crystal; symmetry; system; functional; electron affinity [eV]
HPbOI; C2/m; sheet, 1 layer; BEEF-vdW; 3.2